First-principles data

Crystal  Case  Functional  Remark  Surface stress along the cell's 8.81 Å edge (positive if tensile) [N/m]  Surface stress perpendicular to the cell's 8.81 Å edge (positive if tensile) [N/m]  Magnitude of the shear surface stress along the cell's 8.81 Å edge [N/m]
free-standing GeO<sub>2</sub> in the rutile structure (P42/mnm, (101) slab, thickness = 6 cation layers)  2×1, N-substituted faces, 1 × (2 N in place of 3 O) on each side per 46 Å² cell  r²SCAN+rVV10  not checked against measurements  -2.83  0.03  0.73